Computed values

* BaRuRhP$_2$ (space group I-4m2), neutral boron at an interstitial site (B$_{\mathrm{i}}$), 25-atom host supercell: HSE06 hybrid DFT density of states within about 0.4 eV of the Fermi level 0.243 states/eV per atom
* Ag2AuCu5 (space group Cmmm): r2SCAN meta-GGA (remark: doubtful) lattice constant a 7.414 Å, lattice constant b 7.718 Å, lattice constant c 3.850 Å
* Ge$_3$Se$_2$Te (010) (space group P2$_1$/m), 10.1 Å thick film: HISS ionization energy 5.05 eV
* Mg$_2$Ga$_2$Al$_3$ (space group C2/m), silicon incorporated on the gallium sublattice (SiGa), 1 in every 8 substituted: DFT (PBEsol) density of states within about 0.4 eV of the Fermi level 0.303 states/eV per atom